{"compound": "Co3Nb4PtSi8", "space_group": "I-42m", "method": "r²SCAN", "density of states within about 0.4 eV of the Fermi energy [states/eV per atom]": 0.487}
{"compound": "Ge3Ni2Sc2", "space_group": "Cmcm", "system": "ε_biax = -0.5% in the (001) plane", "method": "r²SCAN", "density of states within about 0.4 eV of the Fermi energy [states/eV per atom]": 0.434, "strain energy [meV atom⁻¹]": 0.613, "average in-plane normal stress (+ tensile, − compressive) [GPa]": -1.218}
{"compound": "Ag2MgSe4Te", "space_group": "Imma", "system": "Imma atomic arrangement with 62% mixed pairs", "method": "WC", "density of states within about 0.4 eV of the Fermi energy [states/eV per atom]": 0.427}
{"compound": "Ag2Cu4In3PdSn2", "space_group": "Pm", "method": "GAM", "density of states within about 0.4 eV of the Fermi energy [states/eV per atom]": 0.351}
{"compound": "O3Sr2Y", "space_group": "P-3m1", "system": "P-3m1 atomic arrangement with 33% mixed pairs", "method": "HISS+SOC", "density of states within about 0.4 eV of the Fermi energy [states/eV per atom]": 0.203}
{"compound": "SSeZr2", "space_group": "C2/c", "method": "GFN1-xTB (tight binding)", "density of states within about 0.4 eV of the Fermi energy [states/eV per atom]": 3.717}
{"compound": "arsenic (As)", "space_group": "Pm-3m", "method": "LDA", "density of states within about 0.4 eV of the Fermi energy [states/eV per atom]": 0.309}
{"compound": "Mo3S2Se4Te2Ti", "space_group": "P3m1", "method": "GGA-PBEsol", "density of states within about 0.4 eV of the Fermi energy [states/eV per atom]": 0.327}